First-principles data

1. ScAu5(10-10) slab (space group P-62m), film thickness 13.0 Å: r2SCAN average distance from each atom to its closest neighbor 2.802 angstrom, vertical distance between the film's topmost and bottommost nuclei 11.54 angstrom, shortest interatomic contact 2.660 angstrom
2. CoNiCuAl2 (space group P3m1): WC average DOS within approximately ±0.4 eV of the Fermi level 0.600 states/eV per atom
3. Y3Sc2InN6 (space group P2/m), As incorporated on the N sublattice (next to 2 Sc and 4 Y), sublattice concentration 1/12: PBEsol calculated largest eigenvalue gap in the neighborhood of the Fermi level 0.430 eV, calculated highest occupied to lowest unoccupied eigenvalue gap 0.430 eV
4. TaNbIn (space group I4mm): PBEsol+DMFT largest persistent d-electron local moment in the paramagnet 0.131 Bohr magnetons, maximum equal-time d-shell moment 1.741 Bohr magnetons, quasiparticle mass enhancement 1.067
5. Ca2Rh(101) slab (space group I4/mcm), film thickness 6.9 Å: r2SCAN average distance from each atom to its closest neighbor 2.815 angstrom, vertical distance between the film's topmost and bottommost nuclei 5.477 angstrom, shortest interatomic contact 2.715 angstrom
6. VMoNi14 (space group Imm2): r2SCAN+rVV10 average DOS within approximately ±0.4 eV of the Fermi level 1.432 states/eV per atom, formation energy referenced to the P-6m2 phases of VNi7 and MoNi7 -1.689 meV per atom
7. YNi2In (space group P63/mmc), neutral antisite Ni on the In sublattice, calculated in a cell of 32 atoms: N12 average DOS within approximately ±0.4 eV of the Fermi level 0.692 states/eV per atom
8. ScOF (space group P41212), Cl substituting for O, 25% Cl: r2SCAN+D3(BJ)-ATM calculated largest eigenvalue gap in the neighborhood of the Fermi level 4.420 eV, calculated highest occupied to lowest unoccupied eigenvalue gap 0.000 eV
9. Hf2Ti2Cr3N7 (space group R3m), C incorporated on the N sublattice (site 6 of 7), with 14.3% carbon: N12 average DOS within approximately ±0.4 eV of the Fermi level 0.342 states/eV per atom, spin polarization around the Fermi energy -19.68 %, total magnetization of the cell 6.016 Bohr magnetons, largest atomic spin magnetic moment 2.171 Bohr magnetons
10. ordered Hf0.5Ti0.5Ni(010) slab (space group P21/m), film thickness 5.9 Å: r2SCAN+rVV10 average DOS within approximately ±0.2 eV of the Fermi level 1.001 states/eV per atom
11. Mg4La2IrCu (space group Amm2): HSE06 average DOS within approximately ±0.4 eV of the Fermi level 0.475 states/eV per atom
12. Y4RuCu2Zn (space group R-3m), Co incorporated on the Cu sublattice, sublattice concentration 1/8: r2SCAN average DOS within approximately ±0.4 eV of the Fermi level 0.622 states/eV per atom
13. CrP2 (space group C2/m), (100) surface, 17.6 Å film: PBEsol calculated E_gap 0.00 eV
14. MgVRuCo (space group F-43m), neutral Co vacancy, 32-atom cell, from the pure elements: r2SCAN defect formation enthalpy ΔHf 2.11 eV
15. CaSnO3, slab cut parallel to the (110) plane, ~12 Å thick, indexed on the ordered crystal's axes: PBEsol calculated E_gap 1.64 eV
16. Cd3Zn3S4Te2 (space group Cm), neutral Zn-site vacancy (site 1 of 3), calculated in a cell of 36 atoms: HSE06 (remark: doubtful) calculated largest eigenvalue gap in the neighborhood of the Fermi level 0.968 eV, calculated highest occupied to lowest unoccupied eigenvalue gap 0.968 eV